Computed values

formula	system	functional	Wiberg bond order between the central B and the leaving N	IAO charge on the central B atom [e]	IAO-derived partial atomic charge on the N being displaced [e]	Wiberg bond index of the newly formed B–F bond
third intermediate in the aqueous cleavage of the B-N bond of B(NH2)2-NHB(NH2)2 (a cluster model of boron nitride) by HF2⁻	3 further explicit waters, etchant at 1 mol/L, associative path; at this point: adduct	ωB97M-V/SMD//B3LYP-D4	0.61	0.83	-0.71	0.67